DFT results

Calculations on interstitial oxygen beneath the stepped Rh(211) surface (most stable subsurface site at depths of 2.15 to 4.3 Å, 1.4 O per nm²) with rev-vdW-DF2 yield a perpendicular height of oxygen measured from the outermost atoms of the clean surface of -2.97 angstrom, a shortest O–Rh distance of 1.91 angstrom and a q_Bader(O) of -0.81 e.